DFT results

compound, space group, system, functional, remark, formation energy [eV/atom]
Mg4ZnHgAs4, P3m1, 1 + 1 superlattice, LDA, doubtful: it includes the strain energy of another functional's geometry, -0.4
U2SOTe2, "P-4m2, #115", 1 + 1 superlattice, r2SCAN, -, -1.7
GeInBiSe, "P3m1, #156", -, rev-vdW-DF2, -, -0.2
CuInSeS, Pmm2, 3 + 3 superlattice, PET-MAD-S 1.6 (machine-learned potential), -, -0.6